Computed values

1. Au2 Ta1 [I4/mmm], on the lattice of HfAu2: BEEF-vdW electronic DOS in a window of about ±0.2 eV centered on the Fermi energy 0.882 states/eV per atom, average band velocity magnitude at EF 3.405 10⁵ m/s
2. Ag3 Zn1 [Pmmm]: LDA electronic DOS in a window of about ±0.2 eV centered on the Fermi energy 0.279 states/eV per atom, average band velocity magnitude at EF 10.85 10⁵ m/s
3. Pb1 V3 [Pm-3n], on the lattice of V3Pt: HSE06 electronic DOS in a window of about ±0.2 eV centered on the Fermi energy 0.710 states/eV per atom
4. Ba1 Si1 Zn3 [I4mm]: r2SCAN electronic DOS in a window of about ±0.2 eV centered on the Fermi energy 0.377 states/eV per atom, direction-averaged Drude plasma frequency 5.028 eV, ħω_p,ab 5.146 eV, Drude ħω_p (c-axis component) 4.783 eV, mean ρ0 × λ over crystal directions 14.78 10⁻¹⁶ Ω m², ab-plane ρ × λ 13.58 10⁻¹⁶ Ω m²
5. fcc Pt: optB88-vdW electronic DOS in a window of about ±0.2 eV centered on the Fermi energy 1.952 states/eV per atom, average band velocity magnitude at EF 3.973 10⁵ m/s
6. Sn1 Ti3 [Pm-3m], +1% uniaxial strain along [111], other dimensions held: HSE06 electronic DOS in a window of about ±0.2 eV centered on the Fermi energy 0.846 states/eV per atom, elastic strain energy 1.501 meV atom⁻¹, tension-positive uniaxial stress 2.563 GPa
7. Mn2 Sb2 Sr1 [P-3m1]: LDA (remark: not the ground state) electronic DOS in a window of about ±0.2 eV centered on the Fermi energy 0.938 states/eV per atom, spin polarization P close to the Fermi level -11.67 %, maximum spin magnetic moment on a single atom 2.365 μ_B
8. Ge1 In1 Pd5 [P4/mmm]: r2SCAN electronic DOS in a window of about ±0.2 eV centered on the Fermi energy 0.277 states/eV per atom
9. In1 Sb1 [P4/nmm], on the lattice of InBi: HSE06+D3(BJ) (remark: doubtful) electronic DOS in a window of about ±0.2 eV centered on the Fermi energy 0.167 states/eV per atom, average band velocity magnitude at EF 6.721 10⁵ m/s
10. Ni1 Ru1 Zn2 [P4/mmm], on the lattice of FeNiZn2: PBEsol electronic DOS in a window of about ±0.2 eV centered on the Fermi energy 0.835 states/eV per atom, average band velocity magnitude at EF 3.693 10⁵ m/s
11. Al1 Cu1 Rh2 [P4/mmm], on the lattice of Ni2CuAl: PBEsol electronic DOS in a window of about ±0.2 eV centered on the Fermi energy 0.959 states/eV per atom, average band velocity magnitude at EF 3.479 10⁵ m/s, direction-averaged Drude plasma frequency 6.199 eV, ħω_p,ab 6.246 eV, Drude ħω_p (c-axis component) 6.104 eV, mean ρ0 × λ over crystal directions 5.820 10⁻¹⁶ Ω m²
12. Pt2 Rh1 [I4/mmm]: HSE06 electronic DOS in a window of about ±0.2 eV centered on the Fermi energy 1.305 states/eV per atom, average band velocity magnitude at EF 4.692 10⁵ m/s